{"formula": "stibnite antimony(III) sulfide", "case": "ruthenium atom occupying an antimony lattice site, 4c Wyckoff site, 5 S neighbors, mean distance 2.70 Å", "xc": "r2SCAN+rVV10", "remark": "this charge state isn't settled", "d_min(Ru–S), q = -1 [Å]": 2.25, "ruthenium displacement from the lattice site in the -1 charge state [Å]": 0.30, "d_min(Ru–S), q = -3 [Å]": 2.35, "ruthenium displacement from the lattice site in the -3 charge state [Å]": 0.35}